{"formula": "IrSn4", "sg": "Ccce", "case": "-1% uniaxial strain along [001]", "xc": "r²SCAN", "uniaxial stress (+ tensile, − compressive) [GPa]": -1.249}
{"formula": "MnFe4Al3", "sg": "P4/mmm, #123", "case": "uniaxial [001] strain of +2%, laterally clamped", "xc": "DFT-LDA", "uniaxial stress (+ tensile, − compressive) [GPa]": 6.172}
{"formula": "LaCuGa3", "sg": "I4mm, #107", "case": "uniaxial [110] strain of +2%, laterally clamped", "xc": "GGA-PBEsol", "remark": "doubtful", "uniaxial stress (+ tensile, − compressive) [GPa]": 2.982}
{"formula": "TiTeSe2", "sg": "Pm, #6", "case": "+3.6% uniaxial deformation along [100]", "xc": "rev-vdW-DF2", "uniaxial stress (+ tensile, − compressive) [GPa]": 3.136}